First-principles data

At the r2SCAN+rVV10 level, the (11-2) surface plane of monoclinic InSe2 (space group C2/m, monoclinic) (2 Se termination above In, from the bulk band edges) shows a CBM depth below vacuum of 5.25 eV.

At the DFT-HSE06 level, the (011) surface plane of orthorhombic CBTSe (space group Ama2, orthorhombic) (Se termination above 2 Cu, from the bulk band edges) shows a CBM depth below vacuum of 4.01 eV.

According to DFT-r2SCAN, the (103) surface of Sc2S3 (space group Fddd) (ending in Sc2S3 over Sc2S3, from the bulk band edges) has a CBM depth below vacuum of 4.44 eV.

According to DFT-HSE06, the (010) surface plane of orthorhombic CuMnVO4 (space group Cmcm, orthorhombic) (a half layer of O termination above Cu, V, 2 O, 2 Mn, 2 O, V, Cu and 4 O, from the bulk band edges) has a CBM depth below vacuum of 4.09 eV.

According to DFT-HSE06, the (310) surface plane of monoclinic Sr2Cu(AsO4)2 (space group C2/m, monoclinic) (3 O termination above O, from the bulk band edges) has a CBM depth below vacuum of 3.94 eV.

At the DFT-r2SCAN level, the (101) surface plane of tetragonal BaMn2P2 (space group I4/mmm, tetragonal) (a half layer of Ba termination above Mn, from the bulk band edges) shows a CBM depth below vacuum of 1.82 eV.

According to r2SCAN+rVV10, the (10-2) surface plane of monoclinic C8H8Cu2N8 (space group P2_1/c, monoclinic) (N (out of CNH) termination above CH (out of CNH) and H, from the bulk band edges) has a CBM depth below vacuum of 3.23 eV.

According to DFT-r2SCAN, the (0001) surface plane of rhombohedral Cs2Cu3ZrF12 (space group R-3m, rhombohedral) (3 F termination above 3 Cu, from the bulk band edges) has a CBM depth below vacuum of 5.10 eV.

At the DFT-HSE06 level, the (001) surface plane of monoclinic tin(IV) selenite (space group P2_1/c, monoclinic) (SeO termination above O and O, from the bulk band edges) shows a CBM depth below vacuum of 3.10 eV.

At the DFT-r2SCAN level, the (210) surface plane of cubic strontium zirconate (a half layer of SrO termination above ZrO2, from the bulk band edges) shows a CBM depth below vacuum of 0.84 eV.

According to DFT-HSE06, the (1-10) surface plane of triclinic ZnV3O8 (space group P1, triclinic) (O termination above O and Zn, from the bulk band edges) has a CBM depth below vacuum of 5.05 eV.

According to DFT-HSE06, the (112) surface of Hf2ON2 (space group I4/mmm) (ending in Hf over ON2, from the bulk band edges) has a CBM depth below vacuum of 0.15 eV.

At the DFT-HSE06 level, the (001) surface of SrAu2P4 (space group Fddd) (ending in half a plane of Sr over AuP2, from the bulk band edges) shows a CBM depth below vacuum of 2.47 eV.

At the DFT-r2SCAN level, the (110) surface plane of marcasite-type ruthenium diantimonide (space group Pnnm, orthorhombic) (Sb termination above Sb and 2 Ru, from the bulk band edges) shows a CBM depth below vacuum of 4.46 eV.

According to DFT-r2SCAN, the (100) surface plane of orthorhombic SrNdCuS3 (space group Pnma, orthorhombic) (S termination above Nd and S, from the bulk band edges) (remark: 4f levels left out) has a CBM depth below vacuum of 3.75 eV.

According to DFT-r2SCAN, the (001) surface of Cu4Ga3AlSe8 (space group P1) (ending in Se over Ga, Se, Ga, Se, Cu, Se, Cu, Se and Ga, from the bulk band edges) has a CBM depth below vacuum of 4.38 eV.

According to r2SCAN+rVV10, the (001) surface of RbGdTe4 (space group P4/nbm) (ending in half a plane of Rb over 2 Te, from the bulk band edges) (remark: The ionisation energy lies outside the usual range, so it may be wrong) has a CBM depth below vacuum of 0.99 eV.

According to DFT-r2SCAN, the (10-12) surface plane of trigonal calcium carbonate (space group P321, trigonal) (O termination above CaCO, from the bulk band edges) has a CBM depth below vacuum of 0.84 eV.

At the DFT-HSE06 level, the (20-1) surface plane of monoclinic K2SmP2S7 (space group C2, monoclinic) (S termination above SmS3, from the bulk band edges) (remark: 4f levels left out) shows a CBM depth below vacuum of 2.82 eV.

According to DFT-HSE06, the (110) surface plane of monoclinic SnGeS3 (space group P2_1/c, monoclinic) (Sn termination above S, from the bulk band edges) has a CBM depth below vacuum of 3.24 eV.

At the DFT-HSE06 level, the (102) surface plane of berthierite (FeSb2S4) (space group Pnma, orthorhombic) (Sb termination above S, from the bulk band edges) shows a CBM depth below vacuum of 3.83 eV.

At the DFT-r2SCAN level, the (001) surface plane of monoclinic K4P2S6·4H2O (space group P2_1/c, monoclinic) (2 H termination above SO and S, from the bulk band edges) shows a CBM depth below vacuum of 1.77 eV.

At the DFT-HSE06 level, the (100) surface plane of monoclinic Bi3InSn2Se8 (space group C2/m, monoclinic) (Sn termination above 2 Se, from the bulk band edges) shows a CBM depth below vacuum of 4.09 eV.

At the DFT-HSE06 level, the (411) surface plane of Ga-1212 (Sr2YCu2GaO7) (Sr termination above Cu2O4 (out of Cu2O5) and Y2O, from the bulk band edges) shows a CBM depth below vacuum of 2.97 eV.

At the r2SCAN+rVV10 level, the (112) surface plane of tetragonal ordered CdTe0.5Se0.5 (space group P-4m2, tetragonal) (Cd termination above CdTeSe, from the bulk band edges) shows a CBM depth below vacuum of 4.74 eV.

According to r2SCAN+U, the (102) surface plane of tetragonal Ba2FeO3F (space group P4/nmm, tetragonal) (a half layer of O termination above Fe, a half layer of Ba, O, a half layer of O and F, from the bulk band edges) has a CBM depth below vacuum of 1.08 eV.

At the DFT-HSE06 level, the (11-2) surface of Cu2MgSiSeS3 (space group Cm) (ending in Cu over S, from the bulk band edges) shows a CBM depth below vacuum of 3.18 eV.

At the DFT-r2SCAN level, the (11-2) surface plane of monoclinic YScGeO5 (space group C2/c, monoclinic) (O termination above O and O, from the bulk band edges) shows a CBM depth below vacuum of 2.46 eV.

According to DFT-HSE06, the (11-2) surface plane of monoclinic antimony selenide (space group P2_1/c, monoclinic) (Se termination above Se (out of SbSe), a half layer of Se, Sb (out of SbSe) and Sb, from the bulk band edges) has a CBM depth below vacuum of 4.49 eV. In the lab, Sb2Se3 (Pnma) shows an electron affinity of 4.15 eV.

According to DFT-HSE06, the (001) surface plane of tetragonal AgIn2SbTe2 (space group I-4m2, tetragonal) (a half layer of Ag termination above Te, from the bulk band edges) has a CBM depth below vacuum of 4.60 eV.

According to DFT-HSE06, the (001) surface plane of monoclinic GdY15O24 (space group C2, monoclinic) (YO3 termination above 2 Y, from the bulk band edges) has a CBM depth below vacuum of 0.19 eV.

According to r2SCAN+U, the (1-11) surface plane of triclinic AgMoF6 (space group P-1, triclinic) (F termination above 2 F, from the bulk band edges) has a CBM depth below vacuum of 5.83 eV.